With HSE06, we obtain for the Li–Sc complex (LiAl–ScAl) in wurtzite aluminium nitride (q = -1, S = 1/2, approximate Cs symmetry) an integrated spin density summed over all Al sites of 0.00 electrons, an integrated spin density summed over all Li sites of 0.02 electrons, an integrated spin density summed over all N sites of 0.98 electrons and an integrated spin density summed over all Sc sites of 0.00 electrons.

Calculations on the La–Zr complex (LaAl–ZrAl) in α-aluminum(III) oxide [R-3c] (+2 charge state, S = 1/2, symmetry close to C1) with r2SCAN on HSE06 geometries yield an integrated spin density summed over all Al sites of -0.01 electrons, an integrated spin density summed over all La sites of 0.04 electrons, an integrated spin density summed over all O sites of 0.98 electrons and an integrated spin density summed over all Zr sites of 0.00 electrons.